Simulation summary

According to LAK ΔSCF on r2SCAN geometries, a Zn atom (neighbours O at 1.93, 1.93, 2.07, 2.09 and 2.26 Å; nearest metal Ga at 2.93 Å; 2.7 Å from the defect) at interstitial H (charge +1; as a hydroxyl; nearest metals In at 2.6 Å, Zn at 2.7 Å, In at 2.8 Å, Zn at 2.9 Å and In at 3.0 Å) in amorphous multicomponent oxide with In, Ga and Zn cations in a mole ratio of 1:2:1 (remark: not checked against measurements; a learned potential made the glass; without the cell's charged background, about 0.2 eV higher per unit of positive charge) has a XPS chemical shift ΔE$_b$ of the Zn 2p level relative to its mean in the defect-free film of -0.12 eV.

According to binary-encounter-Bethe (BEB) theory on G0W0 levels//ωB97X-D3(BJ), gaseous ZrH(NHMe)3 (name: hydridotris(methylamido)zirconium) (remark: not checked against measurements) has a maximum total electron ionization cross section σ$_{max}$ of 23.3 Å² and an electron energy at the ionization cross section maximum of 72 eV.

At the HISS + one-dimensional multiphonon theory with HSE06 coupling level, gallium-site iron next to a vacancy on the nitrogen sublattice in GaN (gallium mononitride) (net spin 4 μB at charge +2 and 5 μB at charge +1) (remark: other routes probably dominate; such values missed their lab check badly, and real capture can be far faster) shows a σ$_n$(T = 300 K) for direct multiphonon capture of an electron at a defect of charge +2 of 5e-20 cm².

At the HSE06 level, Hf on Si's site next to a vacancy of N in beta-Si3N4 (space group P63/m) (on the N site with 3 Si neighbours at a mean 1.73 Å, net spin 1 μB at charge 0 and 0 μB at charge -1) (remark: such values missed their lab check) shows a Franck–Condon shift d$_{FC}$ in charge state 0, from the geometry of charge state -1 of 0.75 eV, a Huang–Rhys factor on the q = 0 potential energy surface, starting from the q = -1 structure of 15, an effective phonon energy at charge 0, 0/-1 configuration coordinate of 41 meV, a Franck–Condon shift d$_{FC}$ in charge state -1, from the geometry of charge state 0 of 0.76 eV, a Huang–Rhys factor on the q = -1 potential energy surface, starting from the q = 0 structure of 15 and an effective phonon energy at charge -1, 0/-1 configuration coordinate of 43 meV.

At the rev-vdW-DF2//r2SCAN+rVV10 level, the removal of one surface atom as SiCl4(g) on initially bare Si(111), with adatoms and rest atoms (2×2), after adsorbing 5.2 Cl per nm² (1.53 nm² cell) (remark: not checked against measurements; a rebuilt layer, which a real surface needn't reach; an upper bound) shows a removal energy at the easiest site found, with any ligands taken from the surface of 5.33 eV.

According to r²SCAN, manganese at an interstitial site in Al$_7$BN$_8$ (space group Cm, No. 8) (an ordered alloy) (remark: a lower state may be missing) has a local magnetic moment on the Mn atom in charge state +3, within its PAW sphere of 3.48 μ_B, a local magnetic moment on the Mn atom in charge state +2, within its PAW sphere of 4.15 μ_B, a local magnetic moment on the Mn atom in charge state +1, within its PAW sphere of 3.49 μ_B and a local magnetic moment on the Mn atom in charge state -1, within its PAW sphere of 2.54 μ_B.

According to r2SCAN-D4/SMD//B3LYP-D4, the aqueous cleavage of the Si-O bond of SiF3-OAl(OH)2(H2O) (a cluster model of a silicate of Al) by OH⁻ (3 further explicit waters, etchant at 1 mol/L, associative path) (remark: this method missed its lab check; includes the metal's uptake of water; the metal may hold too few waters; forms with a further bridge, which can be much lower, were left out) has a complexation free energy at 25 °C (reactant complex minus separated reactants) of -75.1 kJ mol⁻¹, a ΔG$_{TS1}$ relative to the sum of the isolated reactants (Si–O bond making, T = 25 °C) of -61.0 kJ mol⁻¹, a relative Gibbs energy of intermediate 1 (adduct, 25 °C, separated reactants = 0) of -69.2 kJ mol⁻¹, a free energy at 25 °C of the second activated complex (2 hydrogen transfers) relative to the sum of the individual reactant free energies of -62.2 kJ mol⁻¹, a ΔG(IM2) relative to isolated reactants (adduct, T = 25 °C) of -77.1 kJ mol⁻¹ and a Gibbs free energy of TS3 (H transfer) relative to the separated reactants at 25 °C of -70.9 kJ mol⁻¹.

At the r2SCAN molecular dynamics level, the recoil ejection of F from the surface of surface-fluorinated monoclinic ZrO$_2$(-111) (F areal density 18.0 nm⁻²) (kick along the outward normal to the F atom, which has 2 F-Zr bonds to the surface and lies 0.86 Å below the highest atom, 1.33 nm² cell at 0 K, one trajectory after a recoil of 8.146 eV) shows a normal translational energy E$_n$ of F at time 6.07 fs of 6.93 eV, a normal translational energy E$_n$ of F at time 12.95 fs of 4.96 eV, a normal translational energy E$_n$ of F at time 19.68 fs of 3.60 eV, a normal translational energy E$_n$ of F at time 29.31 fs of 2.41 eV, a normal translational energy E$_n$ of F at time 40.81 fs of 1.76 eV and a normal translational energy E$_n$ of F at time 53.88 fs of 1.42 eV.

At the HSE06 level, Hf$_{0.5}$Zr$_{0.5}$O$_2$:(La,H) in the polar Pca2₁ phase, 3.12% cation-site La and 1.56% anion-site H (stress-free, one quasi-random Zr16Hf15LaO63H cell) (remark: not checked against measurements) shows a calculated band gap E$_g$ (counting any defect levels) of 5.67 eV.

According to RPBE on r2SCAN geometries, Ge impurity in W (wolfram) (space group Pm-3n, No. 223) (remark: the same calculation in r2SCAN missed its lab check on differences between solutes) has an activation energy for vacancy-mediated diffusion at equilibrium, referenced to the most stable site of 5.74 eV.

At the binary-encounter-Bethe (BEB) theory on G0W0 levels//ωB97X-D3(BJ) level, gaseous ZnCl(O2CH) (name: chloro(formato)zinc) (remark: not checked against measurements) shows a total cross section for ionization by electron impact at 12 eV of 0.0599 Å², a total cross section for ionization by electron impact at 15 eV of 1.07 Å², a total cross section for ionization by electron impact at 20 eV of 3.04 Å², a total cross section for ionization by electron impact at 30 eV of 6.24 Å², a total cross section for ionization by electron impact at 50 eV of 9.36 Å² and a total cross section for ionization by electron impact at 70 eV of 10.4 Å².

According to r²SCAN, an O atom (bonded to 2 Ga and 2 Zn; to 2 Ga and 1 Zn without the defect; 3.09 Å from the defect) at interstitial H (charge -1; as a hydroxyl; nearest metals Ga at 2.5 Å, Ga at 2.6 Å, Zn at 2.6 Å, Zn at 2.9 Å and Zn at 3.4 Å) in amorphous GaZnO_x (Ga/Zn = 1/1) (remark: such values missed their lab check; a learned potential made the glass; metals trap two of the electrons; includes a lasting rearrangement of the glass) has a ¹⁷O C_Q of 1.58 MHz and an electric field gradient asymmetry parameter of 0.71.

At the r2SCAN+rVV10//rev-vdW-DF2 level, the elementary step Si$_2$H$_6$(ads) → SiH$_3$SiH$_2$(ads) + H(ads) on CH$_2$CHCH$_2$-precovered (2.9 nm⁻²) δ-Ni$_2$Si(100) with Ni termination, indexed in the b < a < c setting (1.05 nm² cell) (remark: the same calculation in rev-vdW-DF2 missed its lab check on clean surfaces' barriers; the layer rearranges into a higher form than its reference, and a lower one may exist; an adsorbate has partly split) shows a reverse reaction barrier with respect to separately adsorbed products of 0.26 eV.

According to r²SCAN, an O atom (neighbours Ga at 1.81 Å (which has 4 O), Ga at 1.92 Å (5 O), Ga at 2.09 Å (4 O); 2.53 Å from the defect) at an O vacancy with one H 3.0 Å away (charge -1; as H on metal; the missing O was bonded to 3 Ga; the metals nearest to the vacant site are Ga at 1.0 Å, Ga at 1.8 Å, Ga at 2.5 Å, Ga at 3.0 Å and Ga at 3.2 Å) in Ga$_2$O$_3$ (amorphous) (remark: not checked against measurements; a learned potential made the glass; metals trap two of the electrons; includes a lasting rearrangement of the glass; without the cell's charged background, about 0.2 eV higher per unit of positive charge; with the core hole its sign may differ) has an initial-state ΔBE(O 1s) vs. the O mean in the defect-free film of -0.99 eV and an initial-state chemical shift of the O 1s XPS binding energy from the same atom's defect-free value of -1.18 eV.

At the transition-state theory on r2SCAN+rVV10 level, the reaction Ge-O-H* + LaCp3 → Ge-O-La(C5H5)2* + CpH (next cycle's ligand exchange; following O-H* + GeCl4 → O-GeCl3* + HCl and then O-GeCl3* + H2O → O-GeCl2(OH)* + HCl and then O-GeCl2(OH)* + H2O → O-GeCl(OH)2* + HCl and then O-GeCl(OH)2* + H2O → O-Ge(OH)3* + HCl; the grafted Ge is bonded to one O of the surface) on α-cristobalite SiO2(101) with 4.9 single silanols per nm² (1.63 nm² cell) (remark: this method missed its lab check on barriers; the products lie above the transition state) shows a base-10 log of the elementary-step rate constant, in s⁻¹, from the adsorbed initial state at 100 °C of 6.5, a base-10 log of the elementary-step rate constant, in s⁻¹, from the adsorbed initial state at 200 °C of 7.9, a base-10 log of the elementary-step rate constant, in s⁻¹, from the adsorbed initial state at 300 °C of 8.8 and a base-10 log of the elementary-step rate constant, in s⁻¹, from the adsorbed initial state at 400 °C of 9.4.

At the HSE06 (relaxed in HSE06) level, hydrogen interstitial (H_i) in a-In-W-Zn-O with In:W:Zn = 3:1:2 (155-atom sample no. 4, Fermi level at the conduction band minimum, against ½H2) (remark: a learned potential made the glass; the activation energy is too high, to judge by measurements on In-Ga-Zn oxides) shows a ΔE$_f$(min) + ΔE$_m$(long-range) for charge state +1 of 0.59 eV.